The (1 0 0) face of Co3B (cobalt boride) in No. 62 (7.6 Å thick layer) was studied in HSE06 (remark: doubtful: it includes the strain energy of another functional's geometry), where its surface energy γ equals 2.1 J m⁻².
The (0 1 0) face of LaCuO3 (lanthanum copper oxide) in No. 57 (19.0 Å thick layer) was studied in HSE06, where its EA equals 3.7 eV.
SnGePb5Si in No. 16 was studied in PET-OMAD-S (machine-learned potential), where its Voigt–Reuss–Hill shear modulus equals 12.75 GPa, its Young's modulus (Voigt–Reuss–Hill average) equals 34.28 GPa, its max. Γ phonon freq. (computed cell) equals 262.0 cm^-1, its Poisson's ratio (Hill) equals 0.344, its longitudinal acoustic velocity (polycrystalline average) equals 2.686 km/s and its vt (polycrystal) equals 1.310 km/s.
Within r2SCAN, neutral In on the Ti site in CuTi4InSe8 (copper titanium indium selenide) in No. 119 (supercell size: 28 atoms, reference: pure elements) is found to have an E_f of 1.6 eV.